Task: estimate the PBEsol ΔSCF on r2SCAN+rVV10 geometries result for a surface Ta atom (bonded to 10 Ta, and to O of the adsorbate; 0.1 Å above the adsorbate-free surface's top heavy atom; one of 2 alike) beside intact adsorbed iPrOH on bare (110)-oriented tantalum surface (coverage 0.81 per nm²) (remark: at best metastable, as a reacted form is lower).
Answer: Ta 4f7/2 binding energy (referenced to the Fermi level, calibrated to one measured line) 22.07 eV and Ta 4f7/2 CLS relative to the substrate component 0.51 eV

Q: What does r2SCAN with HSE06 band edges give for Be(Zn) in inverse spinel Zn2SnO4 (space group No. 91) (on the 4a site with 6 O neighbours at a mean 2.13 Å)?
A: The maximum stable charge state, q_max is 1 e and the lowest stable charge state is 0.00 e.

Task: estimate the r2SCAN result for a Zn atom (neighbours O at 1.88, 1.91, 2.09 and 2.18 Å; nearest metal Ga at 2.90 Å; 5.64 Å from the defect) at an O vacancy with one H 6.0 Å away (charge 0; as H on metal; the missing O was bonded to 1 In and 2 Ga; the metals nearest to the vacant site are In at 2.0 Å, Zn at 2.2 Å, Ga at 2.5 Å, Ga at 3.0 Å and In at 3.1 Å) in amorphous In-Ga-Zn oxide (In:Ga:Zn = 2:3:1) (remark: not checked against measurements; a learned potential made the glass; the isotropic part lacks core polarization; this form is never the stable one in HSE06).
Answer: contact hyperfine coupling to the Zn-67 nucleus 27.9 MHz, zinc-67 principal hyperfine parameter A of smallest magnitude 17.4 MHz, ⁶⁷Zn hyperfine tensor eigenvalue of second-largest magnitude 26.8 MHz and largest-magnitude principal component of the zinc-67 hyperfine interaction 39.5 MHz

Q: What does RPBE give for diffusion of the pair of substitutional Ti and a vacancy on Al sites along the Σ5 (310)[001] symmetric tilt grain boundary in CsCl-type IrAl (remark: not checked against measurements)?
A: The energy barrier to migration along [001] is 2.02 eV, the energy barrier to migration along [1-30] is 4.07 eV, the minimum migration barrier over directions, relative to the bulk value is -1.27 eV and the migration barrier in the easiest direction minus the bulk's, plus the segregation energy is -1.57 eV.

Q: What does rev-vdW-DF2 give for the elementary step SiH2I2(ads) → SiHI2(ads) + H(ads) on CO-precovered (5.7 nm⁻²) δ-Ni2Si(100) with Ni termination, indexed in the b < a < c setting (1.05 nm² cell) (remark: this method missed its lab check on clean surfaces' barriers; the layer rearranges into a higher form than its reference, and a lower one may exist; no saddle was found on the path)?
A: The ΔE from the separately adsorbed products to the top of the proposed path is 0.29 eV, the highest energy on the proposed pathway, relative to the vapour-phase reactant is -1.65 eV and the gas-referenced peak energy of the proposed pathway relative to that on the bare surface is 0.81 eV.

Task: estimate the rev-vdW-DF2 result for Si2H6* → SiH3SiH2* + H* on Si/Ti-terminated Ti5Si3(0001) (remark: the program warned about an electronic state; the barrier may be too low, as DFT didn't follow the whole path; it probably has a faster way to split).
Answer: Si–H distance in the transition state, breaking bond 1.96 Å, imaginary frequency of the transition state (magnitude, rigid slab) 375 cm-1, net Bader charge on the adsorbate in the activated complex -1.03 e and change in forward activation energy on including zero-point energy -0.04 eV

Task: estimate the rev-vdW-DF2 result for hexafluorobutadiene adsorbed on bare TiN(111), ending in Ti (coverage 1.08 per nm², reacted: split into 5 × F (on Ti) and C4F (on Ti), 5 C-F bonds opened) (remark: the same calculation in r2SCAN+rVV10 missed its lab check; other products may be lower).
Answer: reactive adsorption energy E_ads vs. gas-phase adsorbate (more negative = stronger binding) -19.53 eV

Task: estimate the HSE06 on r2SCAN geometries result for a Zn atom (bonded to 4 O; 2.55 Å from the defect) at interstitial H (charge +1; as a hydroxyl; nearest metals Zn at 2.2 Å, Ga at 2.5 Å, Zn at 2.5 Å, Zn at 2.9 Å and Ga at 3.0 Å) in non-crystalline Ga-Zn oxide of metal composition Ga:Zn = 1:2 (remark: such values missed their lab check; a learned potential made the glass).
Answer: electric quadrupole interaction constant C_Q(⁶⁷Zn) 22.6 MHz

Q: What does rev-vdW-DF2 give for the Langmuir–Hinshelwood step cyclo[CH2CHCHCHCHCHCHCH](a) + O(a) → cyclo[CCHCH2CHCHCHCHCH](a) + OH(a) over Rh(100) (remark: not checked against measurements)?
A: The ΔrE for separately adsorbed species is 0.20 eV.

Task: estimate the r2SCAN ΔSCF on r2SCAN+rVV10 geometries result for a C atom (in C5H14OSbSiTe; bonded to 3 H and C) of the adsorbed product of the step O-Sb(OEt)2* + Te(SiMe3)2 → O-Sb(OEt)(Te(SiMe3))* + SiMe3(OEt) (earlier: Sb(OEt)3 binds at O-H and loses OEt as EtOH) on α-cristobalite SiO2(101) with 4.9 single silanols per nm² (coverage 0.61 per nm²) (remark: its lab check passed, but had no case like this; the product may have lower forms; less sure, as electrons probably drifted into a level that the hole pulls down).
Answer: C 1s binding energy (referenced to the vacuum level of the adsorbate-free surface, calibrated to one measured line) 290.27 eV

Q: What does CCSD(T)//ωB97X-D3(BJ) give for gas-phase dissociative attachment (e + Fe(CO)2(NO) → CO + Fe(CO)(NO)⁻) (remark: not checked against measurements; some of this molecule's thresholds have a large triples correction)?
A: The 0 K thermochemical limit for the reaction is 0.05 eV.

Task: estimate the r2SCAN result for an H atom (neighbours Zn at 1.75 Å (which has 3 O), In at 1.77 Å (4 O), Zn at 1.91 Å (4 O); nearest O at 2.44 and 2.64 Å) at an O vacancy holding one H (charge -1; as H on metal; the missing O was bonded to 1 In, 1 Ga and 2 Zn; nearest metals Zn at 1.3 Å, Ga at 1.9 Å, Zn at 1.9 Å, In at 2.6 Å and Ga at 3.2 Å) in InGaZnO4 (amorphous, quench rate = 3 K/ps) (remark: such values missed their lab check, which had only other elements; a learned potential made the glass; it may ionize in a larger cell; metals trap two of the electrons, and in HSE06 such forms are almost never as stable as charge +1).
Answer: ²H quadrupole coupling C_Q (eQV_zz/h) 0.054 MHz and ηQ 0.60

Task: estimate the HSE06 on r2SCAN geometries result for an O atom (bonded to 3 Ga; 2.69 Å from the defect) at an O vacancy (charge +2; the missing O was bonded to 1 In, 1 Ga and 1 Zn; nearest metals Ga at 2.4 Å, Zn at 2.6 Å, In at 2.6 Å, Ga at 2.8 Å and Ga at 2.9 Å) in amorphous In-Ga-Zn-O (In:Ga:Zn = 1:4:1) (remark: such values missed their lab check; a learned potential made the glass).
Answer: ¹⁷O quadrupole coupling C_Q (eQV_zz/h) 7.04 MHz

Task: estimate the optB88-vdW//rev-vdW-DF2 result for the decomposition of surface-bound H2O to surface-bound OH and H on Mo(110) with 4.5 coadsorbed N(CH3)2 per nm² (1.12 nm² cell) (remark: the same calculation in rev-vdW-DF2 missed its lab check on clean surfaces' barriers; the layer rearranges into a higher form than its reference, and a lower one may exist).
Answer: barrier height from the adsorbed reactant to the transition state 0.38 eV and Ea of the reverse step, with the products adsorbed apart as the reference 1.84 eV

Task: estimate the PBEsol on r2SCAN geometries result for platinum diffusion via vacancies in Ru2Al3 (space group No. 139) (on Ru's site, paired with a vacancy of Ru) (remark: not checked against measurements; an upper bound; activation energies built on it missed their lab check).
Answer: migration barrier within the (001) plane 3.38 eV, upper bound on the migration barrier for three-dimensional diffusion 6.86 eV and highest saddle-point energy for solute jumps, relative to the most stable solute–vacancy pair 3.10 eV

Q: What does HSE06 on r2SCAN geometries give for an O atom (bonded to 2 In and 2 Zn; 3.50 Å from the defect) at interstitial H (charge -1; as H on metal; nearest metals Zn at 1.6 Å, Zn at 1.7 Å, In at 2.9 Å, In at 3.3 Å and Zn at 3.6 Å) in non-crystalline In-Zn oxide of metal composition In:Zn = 2:1 (remark: such values missed their lab check; a learned potential made the glass; usually not the lowest form at this charge; includes a lasting rearrangement of the glass)?
A: The ¹⁷O quadrupole coupling C_Q (eQV_zz/h) is 1.50 MHz.

Task: estimate the r2SCAN result for a regular O atom near the interface of amorphous SiO2 on β-Ga2O3(-201) (5.7 Å into the amorphous SiO2 from interface 1, total charge +1, reaction: O-H → H on another O, sought towards the channel's middle) (remark: one path at one site in one model; only H's modes are counted; not checked against measurements).
Answer: ZPE correction to Ea,fwd with ordinary hydrogen (protium) -0.128 eV, ΔE_ZPE‡ (forward, D) -0.091 eV, ΔE_ZPE,rev (H) -0.134 eV, ZPE(transition state) − ZPE(final state) for deuterium -0.095 eV, reaction ZPE change, products minus reactants, with ¹H 0.006 eV and reaction ZPE change, products minus reactants, with D 0.004 eV

Task: estimate the r2SCAN on HSE06 geometries result for the V(O)–Sr(Hf) complex in ordered Hf0.5Zr0.5O2 (space group No. 7) (polar orthorhombic phase, Hf and Zr in alternate (001) planes, charge +1, spin 1/2, on the O site with 2 Hf and 1 Zr at a mean 2.11 Å, about C1 symmetry, nucleus: Hf with 7 O at 2.09 to 2.23 Å, 3.81 Å from the atom with the most spin) (remark: this charge is never the stable one).
Answer: Voronoi spin population of the atom -0.001 electrons

Q: What does HSE06 on r2SCAN geometries give for an H atom (neighbours Zn at 1.69 Å (which has 3 O), Zn at 1.72 Å (3 O); nearest O at 2.46 and 2.69 Å; H at 1.53 Å) at two interstitial H from a split H2 (charge 0; as one H on metal and a hydroxyl; the metals nearest to either H are Zn at 1.7 Å, Zn at 1.7 Å, Zn at 2.3 Å, Zn at 2.4 Å and Zn at 2.6 Å) in non-crystalline In-Zn oxide of metal composition In:Zn = 1:5 (remark: such values missed their lab check, which had only other elements; a learned potential made the glass; the sign means little, as η is near 1)?
A: The ²H quadrupole coupling C_Q (eQV_zz/h) is -0.048 MHz and the ηQ is 0.93.

Task: estimate the r2SCAN on r2SCAN+rVV10 geometries result for one Xe atom in SiBCN glass (H atomic fraction 8%, model stoichiometry Si28B24N54C8H10) (at one cell's bottleneck, centred 1.73 Å from the nearest atom of the undisturbed glass, closest contact Xe to H 2.35 Å) (remark: not checked against measurements; the glass is a bond-switching model; bonds of the glass change; what the saddle joins is unconfirmed; a structure isn't fully relaxed; the barrier is only a lower bound for its path; one of the path's saddles is unconfirmed, so the barrier may be too low).
Answer: permeation barrier (highest point on the lowest-barrier path through the glass, relative to the free gas) 6.52 eV

Task: estimate the PBE0-D3(BJ)/SMD//B3LYP-D4 result for aqueous-phase acidic hydrolysis of the silicon–nitrogen bond by H3O⁺ in silicon nitride modeled as the Si(NH2)2(OH)-NHSiH3 cluster (4 further explicit waters, etchant at 1 mol/L, associative path) (remark: this method missed its lab check; probably overstates the barrier, as another protonated group would leave first; ωB97M-V's Si-N barriers are far below those from measured etch rates).
Answer: overall free-energy barrier ΔG‡ (25 °C, largest climb from the reactants or any earlier minimum) 58.6 kJ/mol and log10(k_Eyring/s⁻¹) per bond at 25 °C with 1 mol/L etchant 2.5

Q: What does rev-vdW-DF2//r2SCAN+rVV10 give for the reaction Al(CH3)3(g) → Al(CH3)2* + CH3* (dissociative adsorption; Al(CH3)2 goes to the C atom and CH3 to the Si atom) at an atom of a step's edge and a top atom bonded to it (bare C and bare Si) on 4H-SiC(0001) with single-bilayer steps and hydrogen passivation everywhere but the reaction site (2.62 nm² cell) (remark: not checked against measurements)?
A: The E_ads of the unreacted molecule (negative = bound) is -0.45 eV.

Task: estimate the DD-PBE0 on HSE06 geometries result for Au(In) in InP (charge +1, spin 3/2, about Td symmetry, nucleus: P with 4 In at 2.56 to 2.57 Å, 6.42 Å from the atom with the most spin, mean of 12 alike) (remark: the ground state is unsure; the isotropic part lacks core polarization).
Answer: isotropic ³¹P hyperfine coupling constant 6.35 MHz and anisotropic part of the ³¹P hyperfine tensor, (A∥ − a_iso)/2 4.55 MHz

Q: What does HSE06 on r2SCAN geometries give for Co_i in amorphous GeSe (charge -1, Fermi level at mid-gap, mean over cells' lowest sites) (remark: not checked against measurements; a learned potential made the glass)?
A: The solution energy referenced to the isolated Co atom is -3.45 eV.